Computed values

optB88-vdW//r2SCAN+rVV10 gives the reaction Ru(acac)3 → C15H20O6Ru* + H* (by C-H scission; Ru(acac)3 = tris(acetylacetonato)ruthenium) at a full inhibitor layer of aniline (bound by aniline → C6H6N* + ½ H2; 1.9 per nm²) on pristine Ru(0001) (cell footprint 1.57 nm²) (remark: not checked against measurements; the top may be a constrained point on the way into the layer) a ΔETS (vs. separated reactants) of -0.79 eV and a transition-state energy difference between the inhibited and uninhibited surfaces (inhibited − uninhibited, each at its best site) of 1.93 eV. r2SCAN+rVV10 predicts that the reaction SiH3(NSi2H6) → SiH2(NSi2H6)* + H* at a full inhibitor layer of butanethiol (bound by BuSH → C4H9S* + ½ H2; 5.6 per nm²), less one molecule per cell, on clean TiN(100) (cell footprint 1.78 nm²) (remark: not checked against measurements; the reference layer relaxed to a lower form) has a ΔETS (vs. separated reactants) of 1.18 eV, a transition-state energy difference between the inhibited and uninhibited surfaces (inhibited − uninhibited, each at its best site) of 2.05 eV and a final-state energy with products adsorbed, relative to reactants at infinite separation of 0.10 eV. r2SCAN+rVV10 gives the reaction Mo(cht)(CO)3 → C10H7MoO3* + H* (by C-H scission; Mo(cht)(CO)3 = tricarbonyl(cycloheptatriene)molybdenum) at a full inhibitor layer of butanal (bound by butanal → C4H7O* + ½ H2; 4.0 per nm²) on bare W(110) (1.48 nm² cell) (remark: not checked against measurements) a ΔETS (vs. separated reactants) of 2.23 eV, a surface reaction barrier starting from the adsorbed state of 2.81 eV and a transition-state energy difference between the inhibited and uninhibited surfaces (inhibited − uninhibited, each at its best site) of 8.35 eV. HSE06-D3(BJ)//r2SCAN+rVV10 gives the reaction GaCl3 → GaCl2* + Cl* at a full inhibitor layer of aniline (bound by aniline + OH* → C6H6N* + H2O; 4.2 per nm²) on amorphous HfO2 film surface with an areal OH density of 6.7/nm² (cell footprint 1.19 nm²) (remark: not checked against measurements; from a constrained structure, not a true saddle; one patch of a glass that a learned potential made; the constraint may raise the top) a ΔETS (vs. separated reactants) of -0.19 eV, a surface reaction barrier starting from the adsorbed state of 0.95 eV and a transition-state energy difference between the inhibited and uninhibited surfaces (inhibited − uninhibited, each at its best site) of 1.63 eV. r2SCAN+rVV10 gives the reaction [C4H9S]* + CoCp(CO)2 → [C4H9S]Co(C5H5)(CO)* + CO (CoCp(CO)2 = dicarbonyl(cyclopentadienyl)cobalt) at a full inhibitor layer of butanethiol (bound by BuSH → C4H9S* + ½ H2; 6.1 per nm²), less one molecule per cell, on pristine Cu(111) (cell footprint 1.48 nm²) (remark: not checked against measurements; the top may be a constrained point on the way into the layer) a ΔETS (vs. separated reactants) of 1.49 eV and a surface reaction barrier starting from the adsorbed state of 1.99 eV. r2SCAN+rVV10 predicts that the reaction O-[C3H9Si]* + Ir(MeCp)(chd) → O-Ir(chd)* + [C3H9Si]MeCp (Ir(MeCp)(chd) = (1,3-cyclohexadiene)(methylcyclopentadienyl)iridium) at a full inhibitor layer of (dimethylamino)trimethylsilane (bound by SiMe3(NMe2) + H* → SiC3H9* + C2H7N; 0.7 per nm²) on SiOCH, modeled as methylated amorphous SiO2 with 2.8 Si-CH3 and 1.4 OH per nm² (cell footprint 1.45 nm²) (remark: not checked against measurements; a higher saddle may lie on the way; one patch of a glass that a learned potential made; the slab may have a lower form) has a ΔETS (vs. separated reactants) of 2.75 eV and a surface reaction barrier starting from the adsorbed state of 3.42 eV. r2SCAN+rVV10 gives the reaction [C5H14NSi]* + InCp → C5H5* + [C5H14NSi]In* (InCp = (cyclopentadienyl)indium) at a full inhibitor layer of (dimethylamino)trimethylsilane (bound by SiMe3(NMe2) → SiC5H14N* + ½ H2; 2.0 per nm²) on pristine Mo(110) (cell footprint 1.54 nm²) (remark: not checked against measurements; from a constrained structure, not a true saddle) a ΔETS (vs. separated reactants) of 0.37 eV and a surface reaction barrier starting from the adsorbed state of 0.79 eV. r2SCAN+rVV10 predicts that the reaction [C2H5O]* + Ru(tmm)(CO)3 → [C2H5O]Ru(tmm)(CO)2* + CO (Ru(tmm)(CO)3 = tricarbonyl(trimethylenemethane)ruthenium) at a full inhibitor layer of ethanol (bound by EtOH + OH* → C2H5O* + H2O; 3.4 per nm²), less one molecule per cell, on amorphous MoO3 slab with a surface OH density of 4.1 per nm², modeling the native oxide on molybdenum (cell footprint 1.46 nm²) (remark: not checked against measurements; from a constrained structure, not a true saddle; one patch of a glass that a learned potential made) has a ΔETS (vs. separated reactants) of 1.23 eV and a surface reaction barrier starting from the adsorbed state of 1.89 eV.